According to MACE-MPA-0 (machine-learned potential), Mo3Ru [Fm-3m, cubic] (remark: doubtful: the cell and its end members may not have kept one structure) has an alloy formation energy referenced to the Im-3m phases of molybdenum and ruthenium of 19.40 meV atom⁻¹.